Calculated properties

compound & space group & system & functional & remark & result \\
\hline
GaCl3 on an otherwise clean Ir(111) surface & - & coverage 0.98 per nm², intact & vdW-DF2 & at best metastable, as a reacted form is lower in r2SCAN+rVV10 & shortest adsorbate–surface Ga–Ir distance 2.48 Å \\
gas-phase dissociative ionization e⁻ + SiMe2(OtBu) → SiMe2⁺ + OtBu + 2 e⁻ & - & - & B2GP-PLYP-D3(BJ)//ωB97X-D3(BJ) & not checked against measurements & thermodynamic energy threshold E_thr at 0 K 11.55 eV \\
sapphire (Al2O3) & - & H(i) center, charge 0, spin 1/2, about S6 symmetry, nucleus: O with 4 Al at 1.86 to 1.97 Å, 4.64 Å from the atom with the most spin, mean of 6 alike & PBEsol on HSE06 geometries & this charge is never the stable one & isotropic hyperfine interaction with the oxygen-17 nucleus -2.19 MHz; ¹⁷O anisotropic HFCC A_aniso (A∥ = A_iso + 2A_aniso) -0.35 MHz; quadrupolar coupling constant χ of oxygen-17 2.19 MHz; net spin within the atom's Voronoi cell 0.002 electrons \\
baddeleyite-type TiO2 & - & stress-free, space group P21/c & HSE06 on r2SCAN+rVV10 geometries & not checked against measurements; the baddeleyite-type cell is probably only metastable; the baddeleyite-type cell's phonons weren't tested & computed energy gap 3.82 eV \\
slab model of the orthorhombic Pca21 HfO2 (001) surface (free-standing, 6 cation layers) & - & polar axis c, 1×2 cell, with 2 × (OH⁻ added on the positive face and H⁺ added on the negative face), doped with 1 Ba for Hf and 1 O vacancy per 52 Å² cell, dopants in the middle layers & LDA on r2SCAN+rVV10 geometries & not checked against measurements; the doped film is only metastable; includes a lasting rearrangement of the host; sensitive to the arrangement of H; its sign can depend on which middle layer the dopants took & change in vacuum-level offset upon doping (positive-polarization face minus negative-polarization face) -0.40 eV \\
amorphous In-Ga-Zn oxide (In:Ga:Zn = 5:1:3) & - & Ga atom (bonded to 4 O; 3.72 Å from the defect) at an O vacancy holding one H (charge -1; as H on metal; the missing O was bonded to 2 In, 1 Ga and 1 Zn; nearest metals Ga at 2.0 Å, In at 2.2 Å, In at 2.2 Å, Zn at 2.3 Å and In at 3.4 Å) & DFT (r2SCAN) & such values missed their lab check; a learned potential made the glass; it may ionize in a larger cell; metals trap two of the electrons, and in HSE06 such forms are almost never as stable as charge +1 & gallium-71 quadrupolar coupling C_Q 12.9 MHz; asymmetry ηQ of the quadrupole coupling tensor 0.20 \\
an O vacancy with added 2 H near the interface of amorphous HfO2 on amorphous In3GaZn2O8 & - & 2.9 Å into the amorphous In3GaZn2O8 from interface 1 & TASK & one site in one model; shallow levels aren't counted; the passivant doesn't stay bonded at the defect; includes a wider rearrangement of the stack & thermodynamically stable charge state with EF at the valence band maximum of amorphous In3GaZn2O8 4 e; q at EF = E_CBM of amorphous In3GaZn2O8 2 e \\
the gas-phase dissociative electron attachment e⁻ + SbH2(SiMe3) → SbH(SiMe3) + H⁻ & - & - & r2SCAN-D4//ωB97X-D3(BJ) & not checked against measurements & thermodynamic energy threshold E_thr at 0 K 2.04 eV \\
CH3CH(CH3)CH3 adsorbate on RuAl(100), Al-terminated & - & - & rev-vdW-DF2 & this method missed its lab check on binding energies & Gibbs free energy change on adsorption (harmonic) at 200 °C and 10 Pa 0.71 eV; Gibbs free energy change on adsorption (harmonic) at 300 °C and 10 Pa 0.92 eV; Gibbs free energy change on adsorption (harmonic) at 400 °C and 10 Pa 1.13 eV \\
gas-phase reaction VO(NMe2)3 → VO(NMe2)2 + NMe2 & - & - & r2SCAN-D4//PBE0-D3(BJ) & not checked against measurements & BDE_298 283.5 kJ mol⁻¹ \\
β-Si3N4 & - & C(i) center, net spin 1 μB at charge -1 and 0 μB at charge -2, in a metastable form at charge -2 & HISS & - & mass-weighted displacement ΔQ between charge states -1 and -2 4.46 amu^½ Å; largest single-atom relaxation between charge states -1 and -2 0.67 Å \\
dissociative ionization of gaseous InF(OH) to InF⁺ + OH + 2e⁻ by electron impact & - & - & CCSD(T)//ωB97X-D3(BJ) & not checked against measurements & thermodynamic energy threshold E_thr at 0 K 11.54 eV \\
cubic rocksalt (B1) ZnO with 8.33% strontium substitution on the cation sublattice & - & stress-free, one quasi-random Zn44Sr4O48 cell & r2SCAN+rVV10 & this method missed its lab check & relative energy with respect to the wurtzite phase 150.5 meV per formula unit \\
N dangling bond (backed by three Ga) near the interface of Al$_{2}$O$_{3}$ on GaN(0001) & - & 1.1 Å into the GaN from interface 2, the N face, (000-1), of GaN against Al2O3, total charge 0, reaction: among the atoms of N• + H2, a step that breaks N-H and forms N-H & HISS + transition-state theory with a kT/h prefactor & one path at one site in one model; a more direct path may be much lower; the dangling bond's spin starts on another atom; not checked against measurements & common logarithm of the forward rate coefficient in s⁻¹, with zero-point correction, at 125 °C 5.8; common logarithm of the forward rate coefficient in s⁻¹, with zero-point correction, at 400 °C 9.0; zero-point-corrected log10 of the reverse reaction rate in s⁻¹ at 125 °C 5.8; zero-point-corrected log10 of the reverse reaction rate in s⁻¹ at 400 °C 9.0 \\
a-In-Ga-O (cation ratio In:Ga = 1:1) & - & O atom (neighbours Ga at 2.00 Å (which has 4 O), Ga at 2.12 Å (5 O), In at 2.21 Å (5 O), In at 2.32 Å (6 O); 2.07 Å from the defect) at an O vacancy (charge +1; the missing O was bonded to 3 In and 1 Ga; nearest metals Ga at 2.1 Å, In at 2.1 Å, In at 2.3 Å, In at 2.5 Å and Ga at 3.3 Å) & DFT (r2SCAN) & a learned potential made the glass; this form is never the stable one in HSE06 & local s spin magnetization inside the PAW sphere 0.007 electrons; p component of the local spin magnetization in the PAW sphere 0.042 electrons \\
Si(100)-(2×1), with one OH and one H on each dimer, and every OH on the same side of the row & - & Cl atom (bonded to Ta; one of 5 alike) of intact adsorbed TaCl5, coverage 0.85 per nm² & HSE06 ΔSCF on r2SCAN+rVV10 geometries & its lab check passed, but had no case like this & Cl 2p3/2 BE (vs. E_vac of the adsorbate-free surface, one-point calibration to experiment) 203.48 eV \\
bare ruthenium(0001) & - & reaction [C4H9S]* + HfCl4 → Cl* + [C4H9S]HfCl3 at a full inhibitor layer of butanethiol (bound by BuSH → C4H9S* + ½ H2; 5.7 per nm²), less one molecule per cell,, 1.57 nm² cell & r2SCAN+rVV10 & not checked against measurements; the separated products may be too high & reaction energy including product desorption, relative to the separated reactants 0.89 eV \\
monoclinic Pt5Se4 & P21/c & r2SCAN structure, axes b < a < c & HSE06 + Boltzmann transport with a constant mean free path & the same calculation in r2SCAN missed its lab check & 295 K Hall concentration (unsigned, from the mean Hall coefficient) 4.18 ×10²² cm⁻³; ratio of Hall mobility to mean free path (in nm) at 295 K 0.609 cm² V⁻¹ s⁻¹ \\
amorphous Al2O3/amorphous InGaZnO4 heterostructure & - & Ga atom (bonded to 4 O at 1.76 to 1.92 Å; 5.9 Å from the defect's centre; 2.2 Å into the amorphous InGaZnO4 from the interface) at C on O's site with added H (charge +4; spin moment 1 μB; 0.4 Å into the amorphous InGaZnO4 from the interface) in a stack & HSE06 ΔSCF & atoms' shifts narrowly missed their lab check; one small model of the interface; the mean of any spin-split line; includes a wider rearrangement of the stack; atoms move off their sites; a lower structure may be missing & change in the same atom's Ga 2p binding energy on introducing the defect 0.55 eV \\
amorphous In-Ga-Zn-O (In:Ga:Zn = 2:2:1) & - & O atom (bonded to 2 In and 1 Ga; 2.97 Å from the defect) (the higher in coupling of 2 such) at interstitial H (charge -1; as H on metal; nearest metals In at 1.9 Å, In at 2.0 Å, In at 2.8 Å, In at 3.1 Å and In at 3.4 Å) & LAK on r2SCAN geometries & such values missed their lab check; a learned potential made the glass; usually not the lowest form at this charge & oxygen-17 quadrupolar coupling C_Q 4.93 MHz \\
nitrogen vacancy near the Si4O5N2/Si(001) interface & - & 1.9 Å into the amorphous Si4O5N2 from interface 2, at a site bonded to 3 Si & HISS & one site in one model; one charge is only metastable; a lower state of another sort isn't counted; the same calculation in HSE06 missed its lab check & ε(0/-1) − E_VBM, Si 1.76 eV \\
tetragonal (P42/nmc) ZrO2 co-doped with 6.25 at.% Ba and 6.25 at.% W (cation basis) & - & stress-free, one quasi-random Zr28Ba2W2O64 cell & hybrid DFT (HSE06) & not checked against measurements; the tetragonal cell is distorted, and is tetragonal only on average & computed energy gap (counting any defect levels) 4.49 eV \\
trigonal V2N & P-31m & copper diffusion by exchange with a vacancy, on V's site, paired with a vacancy of V & RPBE on r2SCAN geometries & not checked against measurements & vacancy–solute binding energy, positive for attraction 0.29 eV \\
θ-Ga2Cu & - & - & PBEsol + Boltzmann transport & the same calculation in r2SCAN missed its lab check & ρa(673 K), phonon-limited 14.8 micro-ohm cm; phonon-limited electrical resistivity along c at 673 K 20.0 micro-ohm cm; ρph,avg at 673 K (average over directions) 16.2 micro-ohm cm \\